First-principles data

Task: estimate the HSE result for an O vacancy near the interface of SiO2 on Si(001) (model 3) (1.8 Å into the amorphous SiO2 from interface 1, at a site bonded to 2 Si, Fermi level at the VBM of Si, against O2 molecules) (remark: one site in one model; not checked against measurements).
Answer: defect formation energy E_f for q = 0 5.08 eV

Task: estimate the HISS result for interstitial O near the interface of GeO2 on Ge(001) (1.2 Å into the Ge from interface 1, bonded to 2 Ge at charge 0, bonded to 2 Ge at charge -2, Fermi level at the VBM of Ge, against O2 molecules) (remark: one site in one model; its rebonding leaves an atom further out short of a bond; not converged with the cell's size; its depth differs with its charge; not checked against measurements).
Answer: defect formation energy E_f for q = -2 0.55 eV

Task: estimate the RPBE//rev-vdW-DF2 result for CH₂C(CH)CH₂ on Al/Cu-terminated η2-CuAl(001) (axis setting b < c < a) (remark: the same calculation in rev-vdW-DF2 missed its lab check).
Answer: formation energy w.r.t. CH₄(g) + H₂(g) 4.68 eV

Task: estimate the r2SCAN+rVV10//rev-vdW-DF2 result for Rh(cyclo[CH2CHCHCHCHCH])(EtCp) adsorbed on Rh(100) (remark: the same calculation in rev-vdW-DF2 missed its lab check; an adsorbate's ring lies on the surface, and has nearly left its metal; some starts fell apart, so it may be short-lived).
Answer: formation energy (reference species: Rh(s), CH₄(g), H₂(g)) 9.80 eV

Task: estimate the rev-vdW-DF2 result for atomic O coadsorbed with 11.8 preadsorbed F atoms per nm² on Ru(0001) (A = 1.02 nm²) (remark: this method missed its lab check on clean surfaces).
Answer: formation energy w.r.t. H₂O(g) + H₂(g) 0.49 eV and weakening of adsorption relative to the clean surface (positive if weaker) 1.13 eV

Task: estimate the DD-PBE0 result for chlorine interstitial (Cl_i) in a-In-Ga-Zn-O with In:Ga:Zn = 1:4:1 (at a site where it rests at charge -1 as a chloride ion, with Cl bonded to Zn at 2.50 Å, In at 2.60 Å, Zn at 2.66 Å, Fermi level at the conduction band minimum, against ½Cl2) (remark: a learned potential made the glass; not checked against measurements; one site in one model).
Answer: E^f (q = -1) -1.62 eV

Task: estimate the RPBE//rev-vdW-DF2 result for CH₂CH₂I adsorbed on F-precovered Mo(110) with 10.7 F atoms per nm² (A = 1.12 nm²) (remark: the same calculation in rev-vdW-DF2 missed its lab check on clean surfaces; the layer rearranges into a higher form than its reference, and a lower one may exist; an adsorbed state may be short-lived; the layer has a lower arrangement that the search missed).
Answer: E_f [CH₄(g)/HI(g)/H₂(g) reference] 2.16 eV

Task: estimate the r2SCAN+rVV10//rev-vdW-DF2 result for SiH₂CH₃ on the Si-terminated PtSi(011) surface (axes b < a < c) with a precoverage of 15.8 Si per nm² (A = 1.58 nm²) (remark: the same calculation in rev-vdW-DF2 missed its lab check on clean surfaces; the surface itself rearranges; the layer rearranges into a lower form than its reference; the search may have missed a lower arrangement of the layer).
Answer: E_f [CH₄(g)/SiH₄(g)/H₂(g) reference] -0.67 eV and weakening of adsorption relative to the clean surface (positive if weaker) 0.25 eV

Q: What does RPBE//rev-vdW-DF2 give for atomic H adsorbed on Si-terminated tetragonal WSi2(112) precovered with 7.2 O per nm² (1.24 nm² cell) (remark: the same calculation in rev-vdW-DF2 missed its lab check on clean surfaces; the surface itself rearranges; the layer rearranges into a lower form than its reference; the search may have missed a lower arrangement of the layer; may include a further rebuilding of the surface)?
A: The formation energy E_f with respect to gaseous H₂ is -0.36 eV and the weakening of adsorption relative to the clean surface (positive if weaker) is 0.16 eV.